DFT results

r²SCAN ΔSCF run on amorphous In-Ga-Zn oxide (In:Ga:Zn = 3:2:1), Ga atom (with a share of the trapped electrons; neighbours O at 1.86, 1.88 and 1.95 Å; nearest metal Ga at 2.60 Å; 1.54 Å from the defect) at an O vacancy (charge 0; the missing O was bonded to 1 In and 2 Ga; nearest metals Ga at 1.5 Å, Ga at 1.7 Å, In at 2.7 Å, Ga at 3.3 Å and Zn at 3.6 Å) (remark: not checked against measurements; a learned potential made the glass) finished: core-level Ga 2p binding-energy shift (relative to its element's mean in the defect-free film) = -0.68 eV
r²SCAN ΔSCF run on amorphous Ga-Zn oxide (Ga:Zn = 1:1), Ga atom (neighbours O at 1.83, 1.87, 1.88 and 2.03 Å; nearest metal Zn at 2.89 Å; 2.4 Å from the defect) at interstitial H (charge +1; as a hydroxyl; nearest metals Ga at 2.4 Å, Ga at 2.4 Å, Zn at 2.5 Å, Zn at 2.6 Å and Zn at 2.9 Å) (remark: not checked against measurements; a learned potential made the glass; without the cell's charged background, about 0.2 eV higher per unit of positive charge) finished: core-level Ga 2p binding-energy shift (relative to its element's mean in the defect-free film) = 0.62 eV
r²SCAN ΔSCF run on amorphous In-Ga-Zn oxide (In:Ga:Zn = 1:4:1), Ga atom (with a share of the trapped electrons; neighbours O at 1.91, 1.92 and 1.95 Å; nearest metal Zn at 2.41 Å; 1.73 Å from the defect) at an O vacancy holding one H (charge -1; as H on metal; the missing O was bonded to 2 Ga and 1 Zn; nearest metals Zn at 1.6 Å, Ga at 1.7 Å, Ga at 1.9 Å, Ga at 3.2 Å and Ga at 3.2 Å) (remark: not checked against measurements; a learned potential made the glass; metals trap two of the electrons, and in HSE06 such forms are almost never as stable as charge +1; without the cell's charged background, about 0.2 eV higher per unit of positive charge) finished: core-level Ga 2p binding-energy shift (relative to its element's mean in the defect-free film) = -0.44 eV
LAK ΔSCF on r²SCAN geometries run on amorphous gallium zinc oxide with an atomic Ga:Zn ratio of 2:1, Ga atom (neighbours O at 1.81, 1.89, 2.10 and 2.14 Å; H at 1.60 Å; nearest metal Ga at 2.96 Å; 1.6 Å from the defect) at interstitial H (charge -1; as H on metal; nearest metals Ga at 1.6 Å, Zn at 1.8 Å, Ga at 2.9 Å, Ga at 3.2 Å and Zn at 3.2 Å) (remark: not checked against measurements; a learned potential made the glass; usually not the lowest form at this charge; without the cell's charged background, about 0.2 eV higher per unit of positive charge) finished: core-level Ga 2p binding-energy shift (relative to its element's mean in the defect-free film) = -0.34 eV
LAK ΔSCF on r²SCAN geometries run on amorphous In-Ga oxide (In:Ga = 2:1), Ga atom (with a share of the trapped electrons; neighbours O at 1.80, 1.85 and 1.86 Å; nearest metal In at 2.63 Å; 3.66 Å from the defect) at interstitial H (charge -1; as a hydroxyl; nearest metals In at 2.6 Å, In at 2.6 Å, In at 2.6 Å, Ga at 2.8 Å and In at 2.9 Å) (remark: not checked against measurements; a learned potential made the glass; it may ionize in a larger cell; metals trap two of the electrons, and in HSE06 such forms are almost never as stable as charge +1; without the cell's charged background, about 0.2 eV higher per unit of positive charge) finished: core-level Ga 2p binding-energy shift (relative to its element's mean in the defect-free film) = -0.64 eV
LAK ΔSCF on r²SCAN geometries run on amorphous Ga₂O₃, Ga atom (neighbours O at 1.81, 1.84 and 1.87 Å; H at 1.60 Å; nearest metal Ga at 3.04 Å; 1.6 Å from the defect) at an O vacancy holding two H (charge +2; as one H on metal and a hydroxyl; the missing O was bonded to 3 Ga; nearest metals Ga at 1.8 Å, Ga at 1.9 Å, Ga at 2.3 Å, Ga at 3.0 Å and Ga at 3.7 Å) (remark: not checked against measurements; a learned potential made the glass; without the cell's charged background, about 0.2 eV higher per unit of positive charge) finished: core-level Ga 2p binding-energy shift (relative to its element's mean in the defect-free film) = 0.43 eV
HSE06 ΔSCF on r²SCAN geometries run on amorphous indium gallium oxide with an atomic In:Ga ratio of 1:2, Ga atom (with a share of the trapped electrons; neighbours O at 1.89, 1.92 and 2.04 Å; nearest metal Ga at 2.41 Å; 1.59 Å from the defect) at an O vacancy (charge 0; the missing O was bonded to 3 Ga; nearest metals Ga at 1.6 Å, Ga at 2.0 Å, Ga at 2.1 Å, In at 3.3 Å and Ga at 3.4 Å) (remark: not checked against measurements; a learned potential made the glass; includes a lasting rearrangement of the glass) finished: core-level Ga 2p binding-energy shift (relative to its element's mean in the defect-free film) = -0.39 eV
LAK ΔSCF on r²SCAN geometries run on amorphous indium gallium oxide with an atomic In:Ga ratio of 1:5, Ga atom (with a share of the trapped electrons; neighbours O at 1.89, 1.90 and 1.93 Å; nearest metal Ga at 2.56 Å; 1.77 Å from the defect) at an O vacancy (charge 0; the missing O was bonded to 3 Ga; nearest metals Ga at 1.5 Å, Ga at 1.8 Å, Ga at 2.4 Å, Ga at 2.9 Å and In at 3.6 Å) (remark: not checked against measurements; a learned potential made the glass) finished: core-level Ga 2p binding-energy shift (relative to its element's mean in the defect-free film) = -0.69 eV